Task: estimate the RPBE//rev-vdW-DF2 result for CH$_2$CH$_2$OH(ads) on Ir(111) (1.9 CH3C5H4/nm² preadsorbed) (surface cell area 1.61 nm²) (remark: the same calculation in rev-vdW-DF2 missed its lab check on clean surfaces).
Answer: formation energy (gas-phase references: CH$_4$, H$_2$O, H$_2$) 2.79 eV

Task: estimate the HISS result for one added water molecule, intact or split into two hydroxyls, in amorphous Ga-Zn oxide (Ga:Zn = 2:1) (at a site beside a void where it rests at charge 0 as a whole molecule, with O bonded to Zn at 2.05 Å, Fermi level at the conduction band minimum, against water vapour) (remark: a learned potential made the glass; not checked against measurements, and a related check on crystals missed; without dispersion; one site in one model).
Answer: energy of formation for charge state 0 -0.79 eV

Q: What does r2SCAN give for the H interstitial at SiO$_2$/polar GaN interfaces (1.2 Å into the GaN from interface 1, the Ga face, (0001), of GaN against SiO2, bonded to 1 N at charge +1, bonded to 1 Ga at charge -1, Fermi level at the VBM of GaN, against H2 molecules) (remark: one site in one model; not checked against measurements)?
A: The formation energy for a defect charge of +1 is -0.59 eV.

Q: What does HSE06 give for substitutional Hf on the Si site near the Si(001) surface covered with HfO$_2$ (1.3 Å into the Si from interface 2, the lower (001) face of Si against HfO2, at a site bonded to 4 Si, Fermi level at the VBM of Si, against hcp Hf and Si) (remark: one site in one model; includes a wider rearrangement of the stack; its depth differs with its charge; a hybrid's energy for a metal is a doubtful reference; not checked against measurements)?
A: The formation energy for a defect charge of +1 is 1.96 eV.

Q: What does HSE06 give for interstitial O in amorphous In-Zn oxide (In:Zn = 2:1) (at a site where it rests at charge 0 as a peroxide ion, with O bonded to In at 2.11 Å, In at 2.23 Å, and O bonded to Zn at 1.97 Å, In at 2.20 Å, Fermi level at the conduction band minimum, against ½O2) (remark: a learned potential made the glass; not checked against measurements, and a related check on crystals missed; one site in one model; includes a lasting rearrangement of the glass)?
A: The energy of formation for charge state -2 is -0.77 eV.

Task: estimate the HSE06 result for an O vacancy near the interface of HfO2/SiO2 on Si(001) (model 2) (0.3 Å into the amorphous HfO2 from interface 3, the second interface of SiO2 with HfO2, at a site bonded to 3 Hf, Fermi level at the VBM of Si, against O2 molecules) (remark: one site in one model; the defect moves or rebonds away from this site; not converged with the cell's size; a lower structure may be missing; not checked against measurements).
Answer: formation energy for a defect charge of +2 2.85 eV

Q: What does r2SCAN give for oxygen vacancy near the a-La$_2$O$_3$/a-SiO$_2$ interface (depth 4.9 Å from interface 1 into amorphous La$_2$O$_3$, site bonded to 4 La, E$_F$ at VBM(a-La$_2$O$_3$), relative to gas-phase O$_2$ molecules) (remark: one site in one model; includes a wider rearrangement of the stack; not converged with the cell's size; not checked against measurements)?
A: The formation energy for a defect charge of +1 is 2.25 eV and the formation energy for a defect charge of 0 is 5.43 eV.

Q: What does r2SCAN give for a silicon vacancy close to the Si(001)/Si$_4$O$_5$N$_2$ interface (4-fold Si-coordinated site in Si, 7.7 Å away from interface 1, E$_F$ = E$_V$(Si), μ from elemental Si) (remark: one site in one model; a nearby site is lower; a lower state of another sort isn't counted; not checked against measurements)?
A: The formation energy for a defect charge of +1 is 3.86 eV.

Q: What does HSE06 give for Si on Al's site near the interface of Al2O3 on Si(001) (1.6 Å into the amorphous Al2O3 from interface 2, the lower (001) face of Si against Al2O3, at a site bonded to 4 O, Fermi level at the VBM of Si, against Si and fcc Al) (remark: one site in one model; a hybrid's energy for a metal is a doubtful reference; not checked against measurements)?
A: The formation energy for a defect charge of +1 is 0.45 eV and the formation energy for a defect charge of -1 is 3.55 eV.

Q: What does optB88-vdW//rev-vdW-DF2 give for atomic Ni adsorbed on Ni/Si-terminated NiSi(010) (axes b < a < c) (remark: the same calculation in rev-vdW-DF2 missed its lab check)?
A: The E$_{form}$ relative to bulk Ni is -0.39 eV.

Q: What does RPBE//rev-vdW-DF2 give for Co(CH3C(O)CC(CH3)O)(acac) adsorbed on Co/Si-terminated CoSi2(110) (acac: acetylacetonate) (remark: the same calculation in rev-vdW-DF2 missed its lab check)?
A: The ΔE$_{form}$ (ref. Co(s), CH$_4$(g), H$_2$O(g), H$_2$(g)) is 13.34 eV.

Q: What does optB88-vdW//rev-vdW-DF2 give for TaCl on Si-terminated TaSi$_2$(10$\bar{1}$2) with 15.7 preadsorbed Si atoms per nm² (surface cell area 1.53 nm²) (remark: the same calculation in rev-vdW-DF2 missed its lab check on clean surfaces; an adsorbed state may be short-lived; the layer has a lower arrangement that the search missed; the layer is metastable)?
A: The energy of formation from Ta(s), HCl(g) and H$_2$(g) is -2.36 eV.

Task: estimate the optB88-vdW//rev-vdW-DF2 result for CoCl adsorbed on Al/Co-terminated CoAl(110) precovered with 6.6 CH3 per nm² (0.91 nm² cell) (remark: the same calculation in rev-vdW-DF2 missed its lab check on clean surfaces).
Answer: energy of formation from Co(s), HCl(g) and H$_2$(g) -0.04 eV

Task: estimate the r2SCAN+rVV10//rev-vdW-DF2 result for COOH adsorbed on Mo(321) precovered with 3.6 N(CH3)2 per nm² (1.11 nm² cell) (remark: the same calculation in rev-vdW-DF2 missed its lab check on clean surfaces).
Answer: formation energy (gas-phase references: H$_2$O, CH$_4$, H$_2$) 0.47 eV and adsorption energy difference from the bare surface (positive if weaker) 0.05 eV

Task: estimate the RPBE//rev-vdW-DF2 result for CH$_2$CC on θ-CuAl$_2$(101), Al/Cu termination (remark: the same calculation in rev-vdW-DF2 missed its lab check).
Answer: formation energy relative to CH$_4$(g) and H$_2$(g) 5.26 eV

Task: estimate the optB88-vdW//rev-vdW-DF2 result for AlH(CH$_3$) adsorbed on the mixed aluminum/iridium-terminated (110) face of IrAl already covered with 2.9 CH$_2$CHCH$_2$ species per square nanometer (surface cell area 1.02 nm²) (remark: the same calculation in rev-vdW-DF2 missed its lab check on clean surfaces; a bond is so stretched that an adsorbate may be little more than its pieces).
Answer: formation energy from bulk Al and gaseous CH$_4$ -1.64 eV and adsorption energy difference from the bare surface (positive if weaker) 0.21 eV